| Crystal | Space group | Case | Functional | Remark | Mean electron mass [electron masses] |
|---|---|---|---|---|---|
| silicon tetrabromide | I-43m, #217 | under an applied pressure of 0.5 GPa | r2SCAN+D3(BJ) | - | 1.11 |
| BaBiSe2F | P4/nmm, #129 | - | WC | - | 0.14 |
| SrPb5Te6 | C2/m, #12 | lattice fixed to that of SrCa5Te6 | GGA-PBEsol | - | 0.14 |
| CB4Cl6O | R3m, #160 | +3% [0001]/[11-20] shear strain | rMS-RPBEl | doubtful: the result may have an error that comes from the set-up or the analysis | 3.38 |
| MgHgGe2P4 | I-4, #82 | [001] axis strained uniaxially by +1.2% | GGA-PBEsol | - | 0.10 |
| CaB2Se4 | I4/m | - | rVV10 | - | 1.08 |
| Cs2Rb2HgSb2 | R-3m | +2% biaxial strain in the (0001) plane | PBEsol+D3 | - | 0.27 |
| chalcopyrite magnesium germanium phosphide | - | (001) in-plane biaxial strain of +2% | GGA-PBEsol | - | 0.36 |
| La2AgAuO4 | P-1, #2 | [010] axis strained uniaxially by +1% | PBEsol+D3(BJ) | - | 0.63 |
| magnesium orthosilicate | Cmc2_1, #36 | - | revTPSS | - | 0.36 |
| LaYO2Te | I4mm, #107 | under biaxial strain of -2.4% in the (001) plane, other dimensions fixed | r2SCAN+rVV10 | - | 5.48 |
| C6H6N4O2 | P-1, #2 | under biaxial strain of +2% in the (100) plane, other dimensions fixed | r2SCAN+D3(BJ) | doubtful | 2.46 |